DFT results

| compound | space group | functional | remark | formation energy per atom [eV/atom] |
|---|---|---|---|---|
| Ti5C2N3 | Immm | PET-MAD-S 1.6 (machine-learned potential) | - | -1.65 |
| TiAl3Cu | Cm | GAM | doubtful: it includes the strain energy of another functional's geometry | -0.16 |
| Sr2PtZn | P21/m, #11 | N12 | doubtful: it includes the strain energy of another functional's geometry | -0.41 |
| Zr4InGeN2 | P-6m2, #187 | r2SCAN+SOC | doubtful: it includes the strain energy of another functional's geometry | -1.26 |
| Sn2GeSi4C3 | Cm, #8 | GGA-PBEsol | - | 0.29 |
| PtGaAl4 | I41/amd, #141 | r2SCAN meta-GGA | - | -0.55 |
| RuRh2Pt | I4/mmm, #139 | HSE06 hybrid DFT | doubtful: it includes the strain energy of another functional's geometry | 0.01 |
| RbCrVCl6 | P312, #149 | r2SCAN meta-GGA | - | -1.78 |
| PtAg5 | C2/m, #12 | GGA-PBEsol | - | 0.00 |
| In3Se2 | R-3m, #166 | HSE06 hybrid DFT | doubtful: it includes the strain energy of another functional's geometry | -0.42 |
| Zr4Pd2BiSb5 | I-42m, #121 | HSE06 hybrid DFT | doubtful: it includes the strain energy of another functional's geometry | -0.68 |
| HfZn3AlGa2 | C2/m, #12 | OFR2 | - | -0.18 |
| Ir2Ni2Cu2AlGa5 | I4mm | SevenNet-0 (machine-learned potential) | doubtful: it relaxed to a cell whose proportions differ from the given one's by over 8% | -0.33 |
| MgCuP | P63/mmc, #194 | SCAN+rVV10 | doubtful: it includes the strain energy of another functional's geometry | -0.45 |
| SrCuInS3 | P21/m, #11 | r2SCAN+D3(BJ)-ATM | - | -1.28 |
| CdSbSe2I | C2/m, #12 | PET-OMAD-S (machine-learned potential) | - | -0.45 |